DFT results

With r2SCAN, we obtain for a Zn atom (bonded to 4 O; 3.83 Å from the defect) at an O vacancy holding one H (charge -1; as H on metal; the missing O was bonded to 2 In and 2 Zn; nearest metals Zn at 2.1 Å, In at 2.2 Å, In at 2.3 Å, Zn at 2.3 Å and Ga at 3.4 Å) in InGaZnO4 (amorphous, low density, 5.24 g/cm³) (remark: not checked against measurements; a learned potential made the glass; it may ionize in a larger cell; metals trap two of the electrons, and in HSE06 such forms are almost never as stable as charge +1; without the cell's charged background, about 0.2 eV higher per unit of positive charge; with the core hole its sign may differ) a Zn 1s BE shift (initial state only) vs. mean Zn BE of the defect-free film of 0.23 eV and a defect-induced initial-state shift in the Zn 1s binding energy of the same atom of 0.09 eV.